DFT results

PBEsol predicts that AlCu in Pm-3m (started as P4/mmm) has a mass per unit volume of 5.808 g cm⁻³, an average nearest-neighbour interatomic distance of 2.562 angstrom, a lattice parameter along the a axis of 2.958 angstrom and a shortest Cu–X distance (X any atom) of 2.562 angstrom. Experiment gives AlCu (η, C2/m) a density of 5.31 g/cm³. PBEsol predicts that zinc-blende MgSe has a mass per unit volume of 3.281 g cm⁻³, an average nearest-neighbour interatomic distance of 2.570 angstrom, a lattice parameter along the a axis of 5.935 angstrom and an avg. NN distance at the Mg site (4 neighbors) of 2.570 angstrom. As measured, MgSe (cubic) has a density of 4.2 g/cm³. PBE predicts that InAlSe3 in P63/mmc has a mass per unit volume of 5.020 g cm⁻³, an average nearest-neighbour interatomic distance of 2.587 angstrom, a lattice parameter along the a axis of 4.217 angstrom, a c lattice constant of 16.26 angstrom and an average first-shell bond length around the Se site of 2.686 angstrom. r2SCAN gives Y2C3 in I-43d (+1.5% biaxial strain in the (001) plane) a mass per unit volume of 4.956 g cm⁻³, an average nearest-neighbour interatomic distance of 1.794 angstrom, a d$_{min}$(C–first shell) of 1.327 angstrom, a largest C–ligand distance in the first coordination shell of 1.336 angstrom and a lattice strain perpendicular to the (001) planes of -0.685 %. Experiment gives Y2C3 (Pu2C3 type, I-43d) a density of 5.09 g/cm³ (X-ray density; prepared at 70 kbar, 1300 C, X-ray diffraction). PBE predicts that Ga3NAs2 in P3m1 has a mass per unit volume of 5.258 g cm⁻³, an average nearest-neighbour interatomic distance of 2.232 angstrom, a lattice parameter along the a axis of 3.808 angstrom, a c lattice constant of 9.382 angstrom and an avg. NN distance at the N site (4 neighbors) of 2.184 angstrom. PBEsol gives perovskite FeSrO$_3$ (AFM stacking of FM (110) layers) a mass per unit volume of 5.754 g cm⁻³ and an average nearest-neighbour interatomic distance of 2.061 angstrom. Experiment gives FeSrO3 (perovskite, Pm-3m) a density of 5.488 g/cm³ (from unit-cell volume). PBEsol predicts that MoZrSi$_4$ in #22 has a mass per unit volume of 5.640 g cm⁻³, an average nearest-neighbour interatomic distance of 2.555 angstrom, a lattice parameter along the a axis of 4.817 angstrom, a unit-cell parameter b of 8.441 angstrom, a c lattice constant of 8.676 angstrom and an avg. NN distance at the Zr site (14 neighbors) of 2.876 angstrom. PBEsol predicts that PtMnSb in #215 has a mass per unit volume of 10.37 g cm⁻³, an average nearest-neighbour interatomic distance of 2.645 angstrom and a lattice parameter along the a axis of 6.198 angstrom. In the lab, PtMnSb (C1b, F-43m) shows a density of 10.38 g/cm³ (slowly cooled from 850 C, ordered). r2SCAN predicts that 15R-ZnS has a mass per unit volume of 4.138 g cm⁻³, an average nearest-neighbour interatomic distance of 2.332 angstrom, a lattice parameter along the a axis of 3.808 angstrom, a c lattice constant of 46.71 angstrom and a shortest Zn–X distance (X any atom) of 2.332 angstrom. When it is measured, a = 3.82, c = 46.8 Å (15R, hexagonal axes). When ZnS (phase not stated) is measured, the density is 4.079 g/cm³ (300 K). r2SCAN predicts that PdGe$_2$ in #64 has a mass per unit volume of 8.016 g cm⁻³, an average nearest-neighbour interatomic distance of 2.581 angstrom, a lattice parameter along the a axis of 11.62 angstrom, a unit-cell parameter b of 5.999 angstrom, a c lattice constant of 5.984 angstrom and an avg. NN distance at the Pd site (9 neighbors) of 2.649 angstrom. PBE predicts that SnTiFe2H2 in Amm2 has a mass per unit volume of 7.098 g cm⁻³, an average nearest-neighbour interatomic distance of 1.895 angstrom, a lattice parameter along the a axis of 4.464 angstrom, a unit-cell parameter b of 3.085 angstrom, a c lattice constant of 9.524 angstrom and an avg. NN distance at the Sn site (2 neighbors) of 2.232 angstrom. PBEsol predicts that AlGaInN$_3$ in #156 has a mass per unit volume of 5.665 g cm⁻³, an average nearest-neighbour interatomic distance of 1.949 angstrom, a lattice parameter along the a axis of 3.259 angstrom, a c lattice constant of 8.082 angstrom and an avg. NN distance at the N site (4 neighbors) of 2.007 angstrom. PBE+D3(BJ) gives GaTe in #186 a mass per unit volume of 5.471 g cm⁻³, an average nearest-neighbour interatomic distance of 2.560 angstrom, a lattice parameter along the a axis of 4.082 angstrom, a c lattice constant of 33.21 angstrom and an avg. NN distance at the Te site (3 neighbors) of 2.679 angstrom. As measured, GaTe (monoclinic, C2/m) has a density of 5.44 g/cm³. PBEsol gives GeSnO$_4$ in #216 a mass per unit volume of 2.844 g cm⁻³, an average nearest-neighbour interatomic distance of 1.768 angstrom, a lattice parameter along the a axis of 8.417 angstrom and an avg. NN distance at the Sn site (4 neighbors) of 1.904 angstrom. PBE predicts that Cu5Co3 in P-6m2 has a mass per unit volume of 8.140 g cm⁻³, an average nearest-neighbour interatomic distance of 2.320 angstrom, a lattice parameter along the a axis of 4.047 angstrom, a c lattice constant of 7.113 angstrom and an average first-shell bond length around the Co site of 2.534 angstrom. PBE predicts that AuK$_2$F$_4$ in #12 has a mass per unit volume of 4.504 g cm⁻³, a lattice parameter along the a axis of 12.47 angstrom, a unit-cell parameter b of 3.641 angstrom and a lattice angle β of the conventional cell of 120.4 deg.